r²SCAN, against HSE06's band edges run on tetragonal CdZnSi₂P₄ (I4̄, #82), Si-site Mn finished: donor level below the CBM = 1.64 eV, acceptor ionization energy ΔEA from the valence band edge = 0.83 eV, depth ΔE of the deepest defect level from the closer of Ec and Ev = 0.83 eV, peak emission energy Eem of the defect = 1.18 eV, defect capture barrier Eb (classical) = 2.71 eV
r²SCAN, against HSE06's band edges run on orthorhombic Zn₂TiO₄ (Imma, #74), interstitial F atom finished: donor level below the CBM = 2.04 eV, acceptor ionization energy ΔEA from the valence band edge = 1.11 eV, depth ΔE of the deepest defect level from the closer of Ec and Ev = 1.11 eV
r²SCAN+rVV10, against HSE06's band edges run on tetragonal Mg₂Cd₃Se₅ (I4̄m2, #119), Se-site Si finished: donor level below the CBM = 1.41 eV
a hydrogen-like model (on r²SCAN+rVV10's band mass) run on rhombohedral Bi₂GeS₄ (R3̄m, #166), interstitial Zn atom (remark: a hydrogen-like estimate) finished: donor level below the CBM = 0.00 eV, depth ΔE of the deepest defect level from the closer of Ec and Ev = 0.00 eV
r²SCAN, against HSE06's band edges run on orthorhombic Ti₂Sn₃O₁₀ (Cmm2, #35), O-site N finished: donor level below the CBM = 3.30 eV, acceptor ionization energy ΔEA from the valence band edge = 1.87 eV, depth ΔE of the deepest defect level from the closer of Ec and Ev = 1.72 eV
a hydrogen-like model (on r²SCAN's band mass) run on orthorhombic HgZn₃O₄ (Pmn2₁, #31), Hg-site In (remark: a hydrogen-like estimate) finished: donor level below the CBM = 0.01 eV, depth ΔE of the deepest defect level from the closer of Ec and Ev = 0.01 eV
a hydrogen-like model (on r²SCAN+rVV10's band mass) run on Cu2HgSiTe3S (Cm), interstitial Ag (remark: a hydrogen-like estimate) finished: donor level below the CBM = 0.01 eV, depth ΔE of the deepest defect level from the closer of Ec and Ev = 0.01 eV
a hydrogen-like model (on r²SCAN's band mass) run on chalcopyrite ZnGeSb₂ (I4̄2d, #122), interstitial Ga atom (remark: a hydrogen-like estimate) finished: donor level below the CBM = 0.00 eV, depth ΔE of the deepest defect level from the closer of Ec and Ev = 0.00 eV
r²SCAN, against HSE06's band edges run on monoclinic Y₄C₇ (P2₁/c, #14), interstitial O atom finished: donor level below the CBM = 0.17 eV
r²SCAN+rVV10, against HSE06's band edges run on monoclinic Sr₂AuP (P2₁/m, #11), P-site Mo finished: donor level below the CBM = 0.31 eV, depth ΔE of the deepest defect level from the closer of Ec and Ev = 0.56 eV
r²SCAN, against HSE06's band edges run on tetragonal Al₂AsP (P4̄m2, #115), interstitial Fe atom finished: donor level below the CBM = 0.42 eV, depth ΔE of the deepest defect level from the closer of Ec and Ev = 0.42 eV
r²SCAN, against HSE06's band edges run on Ba2Cu3VS6 (C2/c), Ni on Cu's site finished: donor level below the CBM = 0.97 eV, depth ΔE of the deepest defect level from the closer of Ec and Ev = 0.59 eV, acceptor ionization energy ΔEA from the valence band edge = 1.41 eV, defect capture barrier Eb (classical) = 0.54 eV, photon energy at the acceptor emission maximum = 0.73 eV
a hydrogen-like model (on r²SCAN's band mass) run on vysotskite (PdS) (P42/m), Ti on Pd's site (remark: a hydrogen-like estimate) finished: donor level below the CBM = 0.02 eV, depth ΔE of the deepest defect level from the closer of Ec and Ev = 0.07 eV
r²SCAN, against HSE06's band edges run on orthorhombic Y₂HfO₅ (Cmcm, #63), interstitial Cu atom finished: donor level below the CBM = 1.21 eV, depth ΔE of the deepest defect level from the closer of Ec and Ev = 1.41 eV, acceptor ionization energy ΔEA from the valence band edge = 4.58 eV
r²SCAN, against HSE06's band edges run on tetragonal Pb₄Zr₃TiO₁₂ (I4mm, #107), missing Ti atom finished: donor level below the CBM = 2.62 eV, acceptor ionization energy ΔEA from the valence band edge = 0.87 eV, depth ΔE of the deepest defect level from the closer of Ec and Ev = 0.87 eV
r²SCAN+rVV10, against HSE06's band edges run on zincblende MgTe, Mg-site Cu finished: donor level below the CBM = 3.03 eV, acceptor ionization energy ΔEA from the valence band edge = 1.04 eV, depth ΔE of the deepest defect level from the closer of Ec and Ev = 1.04 eV
r²SCAN, against HSE06's band edges run on tetragonal Ba₇SrTi₈O₂₄ (I4mm, #107), interstitial N atom finished: donor level below the CBM = 1.39 eV, acceptor ionization energy ΔEA from the valence band edge = 2.25 eV, depth ΔE of the deepest defect level from the closer of Ec and Ev = 1.39 eV
r²SCAN, against HSE06's band edges run on Cu2Al2TeS3 (C2), interstitial C finished: donor level below the CBM = 2.23 eV, acceptor ionization energy ΔEA from the valence band edge = 1.78 eV, depth ΔE of the deepest defect level from the closer of Ec and Ev = 0.59 eV
r²SCAN, against HSE06's band edges run on B-type Sc2O3 (C2/m), Co on Sc's site finished: donor level below the CBM = 3.79 eV, acceptor ionization energy ΔEA from the valence band edge = 2.50 eV, depth ΔE of the deepest defect level from the closer of Ec and Ev = 2.50 eV
r²SCAN+rVV10, against HSE06's band edges run on tetragonal Cu₂InAlTe₄ (I4̄, #82), Cu-site Co finished: donor level below the CBM = 1.00 eV, depth ΔE of the deepest defect level from the closer of Ec and Ev = 0.55 eV, peak emission energy Eem of the defect = 0.63 eV, defect capture barrier Eb (classical) = 0.27 eV
r²SCAN, against HSE06's band edges run on Ruddlesden–Popper Sr₄Ti₃O₁₀, Ti-site Pb finished: donor level below the CBM = 2.96 eV, depth ΔE of the deepest defect level from the closer of Ec and Ev = 0.40 eV
a hydrogen-like model (on r²SCAN's band mass) run on inverse spinel Zn₂SnO₄ (Imma, #74), interstitial P atom (remark: a hydrogen-like estimate) finished: donor level below the CBM = 0.03 eV
a hydrogen-like model (on r²SCAN's band mass) run on trigonal YSc₂N₃ (P3̄m1, #164), interstitial Ag atom (remark: a hydrogen-like estimate) finished: donor level below the CBM = 0.00 eV, depth ΔE of the deepest defect level from the closer of Ec and Ev = 0.00 eV
r²SCAN, against HSE06's band edges run on trigonal Ga₂Al₄O₉ (P3̄c1, #165), interstitial Mg atom finished: donor level below the CBM = 1.41 eV, depth ΔE of the deepest defect level from the closer of Ec and Ev = 1.41 eV
a hydrogen-like model (on r²SCAN's band mass) run on monoclinic Ag₂HgGeSeS₃ (Cm, #8), Ag-site Zn (remark: a hydrogen-like estimate) finished: donor level below the CBM = 0.01 eV, depth ΔE of the deepest defect level from the closer of Ec and Ev = 0.01 eV
r²SCAN, against HSE06's band edges run on 8H-SiC (P6₃mc, #186), C-site B finished: donor level below the CBM = 2.28 eV, depth ΔE of the deepest defect level from the closer of Ec and Ev = 0.90 eV, dopant acceptor ionisation energy from the valence-band edge = 0.90 eV
r²SCAN, against HSE06's band edges run on rhombohedral ZnAlPSe (R3m, #160), Al-site Co finished: donor level below the CBM = 2.41 eV, acceptor ionization energy ΔEA from the valence band edge = 0.70 eV, depth ΔE of the deepest defect level from the closer of Ec and Ev = 0.70 eV
r²SCAN+rVV10, against HSE06's band edges run on rhombohedral CdGaSbTe (R3m, #160), interstitial Zn atom finished: donor level below the CBM = 0.09 eV, depth ΔE of the deepest defect level from the closer of Ec and Ev = 0.09 eV
r²SCAN, against HSE06's band edges run on tetragonal BaSe₃ (P4̄2₁m, #113), Ba-site La finished: donor level below the CBM = 0.40 eV, depth ΔE of the deepest defect level from the closer of Ec and Ev = 0.40 eV
r²SCAN, against HSE06's band edges run on rhombohedral Sr₂Zr₇O₁₆ (R3̄, #148), interstitial Cl atom finished: donor level below the CBM = 3.96 eV, acceptor ionization energy ΔEA from the valence band edge = 1.71 eV, depth ΔE of the deepest defect level from the closer of Ec and Ev = 1.71 eV
r²SCAN, against HSE06's band edges run on Cd2Ge2AsP3 (C2), Mn on Ge's site finished: donor level below the CBM = 1.15 eV, acceptor ionization energy ΔEA from the valence band edge = 0.33 eV, depth ΔE of the deepest defect level from the closer of Ec and Ev = 0.47 eV
r²SCAN+rVV10, against HSE06's band edges run on trigonal W(N₃)₆ (P3̄, #147), interstitial Ru atom finished: donor level below the CBM = 0.55 eV, depth ΔE of the deepest defect level from the closer of Ec and Ev = 1.26 eV